| compound | system | method | remark | result |
|---|---|---|---|---|
| H-capped silicon (100)-(2×1) surface, one H on each atom of the dimers | reaction Si-H* + HfCp2Me2 → Si-Hf(C5H5)2Me* + CH4 (HfCp2Me2 = bis(cyclopentadienyl)dimethylhafnium), A = 1.18 nm² per cell | ωB97M-V//r2SCAN+rVV10 | not checked against measurements | reaction energy from the separated reactants to the adsorbed products -1.34 eV; overall energy change of reaction from isolated reactants to isolated products -1.13 eV; byproduct desorption energy, E_des 0.21 eV |
| orthorhombic Pca2₁ Hf0.5Zr0.5O2 | film orientation (111), biaxial strain 0%, one Hf16Zr16O64 SQS, switching path: uniform, via Pbcm, oxygen through the cation planes | LDA | the same calculation in r2SCAN+rVV10 missed its lab check; real films switch at far lower fields | intrinsic coercive field for forward switching, from the steepest slope of the energy path 16.7 MV/cm; backward intrinsic coercive field (maximum-slope estimate from the switching path) 16.8 MV/cm |